DFT results

crystal & symmetry & method & result \\
\hline
SrMg$_{4}$Pt & Pmma, orthorhombic & r²SCAN & ε$_{2}$ at 0.5 eV excluding the intraband (Drude) term 88; ε$_{2}$ at 0.75 eV excluding the intraband (Drude) term 52; ε$_{2}$ at 1 eV excluding the intraband (Drude) term 35; ε$_{2}$ at 1.25 eV excluding the intraband (Drude) term 24; ε$_{2}$ at 1.5 eV excluding the intraband (Drude) term 17; ε$_{2}$ at 2 eV excluding the intraband (Drude) term 12 \\
Ba$_{2}$SrSb$_{2}$ & P$\bar{3}$m1, trigonal & r²SCAN+rVV10 & bulk elastic modulus 30 GPa \\
Mg$_{2}$PtCu & I$\bar{4}$m2, tetragonal & r²SCAN & real relative permittivity (n² − k²) at 633 nm -10; imaginary relative permittivity (2nk) at 633 nm 8.7 \\
GdCoOsSi$_{2}$ & I$\bar{4}$m2, tetragonal & r²SCAN & theoretical band gap with SOC 0.00 eV \\